1. non-crystalline Ge21As20S59: r2SCAN+rVV10 (remark: a learned potential made the glass) mass density 3.013 g/cm³, E-modulus 15.739 GPa, mean coordination number ⟨r⟩ 2.613, average bond distance 2.273 Å, energy of formation -0.200 eV per atom
2. non-crystalline (Ga2O3)0.242(SnO2)0.422(ZnO)0.335: r2SCAN+rVV10 (remark: a learned potential made the glass) mass density 6.020 g/cm³, E-modulus 125.024 GPa, average coordination number of the cations 5.029, average bond distance 1.990 Å, energy of formation -1.816 eV per atom
3. non-crystalline (SiO2)0.608(SrO)0.361(Al2O3)0.031: a learned potential mass density 3.175 g/cm³, number density (ρ_N) 66.991 atoms/nm³, average coordination number of the cations 5.016
4. amorphous B50Si29Zn14P7 oxide: r2SCAN+rVV10 (remark: a learned potential made the glass) mass density 2.408 g/cm³, E-modulus 43.842 GPa, average coordination number of the cations 3.522, average bond distance 1.558 Å, energy of formation -2.532 eV per atom
5. non-crystalline Ge22Sb39Te39: r2SCAN+rVV10 (remark: a learned potential made the glass) mass density 5.835 g/cm³, E-modulus 27.876 GPa, mean coordination number ⟨r⟩ 2.967, average bond distance 2.800 Å, energy of formation 0.071 eV per atom
6. non-crystalline Si0.7B0.25Zr0.05O0.662N0.809: r2SCAN+rVV10 (remark: a learned potential made the glass) mass density 2.803 g/cm³, E-modulus 151.762 GPa, average coordination number of the cations 3.836, average bond distance 1.677 Å, energy of formation -1.799 eV per atom
7. non-crystalline Si0.58Y0.35Al0.07O1.09N0.467: a learned potential mass density 3.688 g/cm³, number density (ρ_N) 77.509 atoms/nm³, average coordination number of the cations 4.930
8. amorphous Si63Ta30Y7 oxide: a learned potential mass density 3.887 g/cm³, number density (ρ_N) 65.046 atoms/nm³, average coordination number of the cations 4.535
9. non-crystalline (Al2O3)0.439(SiO2)0.561: a learned potential mass density 2.610 g/cm³, number density (ρ_N) 77.680 atoms/nm³, average coordination number of the cations 4.231
10. amorphous Co73Ta17Cu10: r2SCAN (remark: a learned potential made the glass) mass density 10.963 g/cm³, mean coordination number ⟨r⟩ 12.515, average bond distance 2.585 Å, energy of formation 0.094 eV per atom
11. non-crystalline (Ta2O5)0.458(La2O3)0.208(TiO2)0.333: r2SCAN+rVV10 (remark: a learned potential made the glass) mass density 6.888 g/cm³, E-modulus 92.552 GPa, average coordination number of the cations 6.262, average bond distance 2.143 Å, energy of formation -3.292 eV per atom
12. amorphous Al35Hf24Si24Zr17 oxynitride with 9% N: r2SCAN+rVV10 (remark: a learned potential made the glass) mass density 5.170 g/cm³, E-modulus 122.495 GPa, average coordination number of the cations 5.079, average bond distance 1.937 Å, energy of formation -3.131 eV per atom
13. amorphous Mo54Fe46: r2SCAN (remark: a learned potential made the glass) mass density 9.156 g/cm³, mean coordination number ⟨r⟩ 12.784, average bond distance 2.740 Å, energy of formation 0.311 eV per atom
14. non-crystalline Ge16Sb14Se70: a learned potential mass density 4.419 g/cm³, number density (ρ_N) 31.701 atoms/nm³
15. non-crystalline (TiO2)0.652(Al2O3)0.087(TeO2)0.261: r2SCAN+rVV10 (remark: a learned potential made the glass) mass density 4.195 g/cm³, E-modulus 87.530 GPa, average coordination number of the cations 5.043, average bond distance 1.917 Å, energy of formation -2.738 eV per atom
16. non-crystalline (Al2O3)0.57(Ta2O5)0.43: r2SCAN+rVV10 (remark: a learned potential made the glass) mass density 5.803 g/cm³, E-modulus 116.296 GPa, average coordination number of the cations 4.980, average bond distance 1.879 Å, energy of formation -3.111 eV per atom
17. non-crystalline (Ta2O5)0.51(Al2O3)0.31(Nb2O5)0.18: r2SCAN+rVV10 (remark: a learned potential made the glass) mass density 5.91 g/cm³
18. non-crystalline Ga9Se82S9: r2SCAN+rVV10 (remark: a learned potential made the glass) mass density 4.15 g/cm³
19. non-crystalline Ge8As28Te40Se24: r2SCAN+rVV10 (remark: a learned potential made the glass) mass density 5.01 g/cm³
20. non-crystalline Si0.89Sr0.11O0.532N0.905: r2SCAN+rVV10 (remark: a learned potential made the glass) mass density 3.021 g/cm³, E-modulus 146.596 GPa, average coordination number of the cations 4.332, average bond distance 1.902 Å, energy of formation -1.753 eV per atom
21. non-crystalline Si0.67Al0.33O0.485N0.9: r2SCAN+rVV10 (remark: a learned potential made the glass) mass density 3.00 g/cm³
22. non-crystalline (ZnO)0.705(SnO2)0.259(Al2O3)0.036: r2SCAN+rVV10 (remark: a learned potential made the glass) mass density 5.82 g/cm³
23. In₀.₃₇Sn₀.₃₆Zn₀.₂₇O₁.₅₅ glass: r2SCAN+rVV10 (remark: a learned potential made the glass) mass density 6.563 g/cm³, E-modulus 118.101 GPa, average coordination number of the cations 5.412, average bond distance 2.092 Å, energy of formation -1.733 eV per atom
24. amorphous Fe82.6B13.3Si3.1Cu1: r2SCAN (remark: a learned potential made the glass) mass density 7.37 g/cm³